First-principles data

ordered Hf₀.₅Zr₀.₅ in #187, niobium incorporated on the zirconium sublattice (NbZr), under -3% of biaxial strain in the (0001) plane, 1 in 18 by GGA-PBEsol -> DOS within ~0.4 eV of EF 1.142 states/eV per atom
ordered Hf₀.₅Zr₀.₅WO₄ in #21 by GGA-PBE -> formation energy -2.48 eV per atom
Fe, (0001)-oriented film, about 10 Å thick, with Co for the outermost Fe by r²SCAN -> net magnetic moment μ 2.29 μB/atom
Hg₂In in #139, (100) surface plane, 5.5 Å film by PBE+D3 -> surface energy 0.57 J/m²
ordered Ga₀.₅Al₀.₅P₀.₂₅As₀.₇₅ in #160 by GGA-PBEsol (remark: doubtful: it includes the strain energy of another functional's geometry) -> formation energy -0.37 eV per atom
Ni₃Al₄ in #12 by GGA-PBE -> atomic volume 14.5 A^3/atom
B20 CoGe, gallium incorporated on the germanium sublattice (GaGe), 1 in 16 by GGA-PBE (remark: doubtful: it includes the strain energy of another functional's geometry) -> ΔE_sub -0.20 eV
ordered Y₃Sc₀.₅In₀.₅N₄ in #12, barium incorporated on the yttrium sublattice (BaY) (site 2 of 3), 1 in 12 by GGA-PBE (remark: doubtful: the moment doesn't fit the electron count, so bands are partly filled on this k-mesh) -> theoretical largest spacing between adjacent energy levels near the Fermi level 0.542 eV, theoretical energy separation between the highest filled and lowest empty states 0.000 eV
ordered Ge₀.₂₅Si₀.₇₅O₂ in #5, gallium incorporated on the silicon sublattice (GaSi) (site 1 of 2), 1 in 6 by optB88-vdW -> total spin magnetic moment of the cell 1 μ_B, maximum local spin moment 0.181 μ_B
Au in #229, (110) surface plane, 9.2 Å film by PBE+rVV10L -> vacuum work function 5.23 eV [observed: Au (fcc, Fm-3m): work function = 5.2 eV (single crystal, (110) face)]
Hf₂Zr₂N₃ in #160, carbon incorporated on the nitrogen sublattice (CN) (next to 6 Hf), 1 in 12 by GGA-PBEsol (remark: doubtful) -> DOS within ~0.4 eV of EF 0.436 states/eV per atom
spherocobaltite (CoCO₃), indium incorporated on the cobalt sublattice (InCo), 1 in 8 by GGA-PBEsol (remark: not the ground state) -> total spin magnetic moment of the cell 20 μ_B, maximum local spin moment 2.462 μ_B